We ran SOGGA on HfZr3Ti3Sn [P3m1] and found that its computed electronic band gap is 0.00 eV.
When ScLuAl2O6 [P-3m1] is calculated with PBEsol, the lowest Γ-point phonon frequency excluding acoustic modes (imaginary reported as negative) is 102.4 1/cm, the average ε<sub>∞</sub> is 4.024, the static refractive index n(0) averaged over directions is 2.006 and the optical anisotropy Δn (n<sub>e</sub> − n<sub>o</sub>) is -0.069.